## (0001) face of beta-Si3N4 bearing 6.0 fluorine atoms and 6.0 NH groups per square nanometer, etch step (*N)2(*NH)SiF + HCl(g) → (*N)(*NH)SiClF + *NH (HCl breaking the Si-N back bond (to *N)), computational cell spanning 1.50 nm² in the surface plane
r2SCAN+rVV10 results
interatomic distance between the newly bonded Si and Cl atoms in the product: 2.10 Å
interatomic distance between the newly bonded N and H atoms in the product: 1.01 Å